First-principles data

DFT (PBEsol) run on La2AlIrO6 in P21/c, (010) surface finished: surface energy = 1.57 J/m²
DFT (r2SCAN) run on (0001) hexagonal InTlNb12Si4C6 surface in P-6, hexagonal finished: surface energy = 1.83 J/m²
DFT (r2SCAN) run on (001) orthorhombic potassium ditungstate surface in Cmce, orthorhombic finished: surface energy = 0.29 J/m²
r2SCAN+rVV10 run on (03-1) triclinic CNS2F5 surface in P-1, triclinic finished: surface energy = 0.12 J/m²
DFT (r2SCAN) run on Ti4Ta2C5 in C2/m, (10-1) surface finished: surface energy = 2.13 J/m²
r2SCAN+rVV10 run on (0001) trigonal Pa2InO6 surface in P-3m1, trigonal finished: surface energy = 0.20 J/m²
DFT (PBEsol) run on (10-10) trigonal Ta6CN2 surface in P312, trigonal finished: surface energy = 3.23 J/m²
DFT (r2SCAN) run on (100) orthorhombic IrHfGe surface in Pnma, orthorhombic finished: surface energy = 1.99 J/m²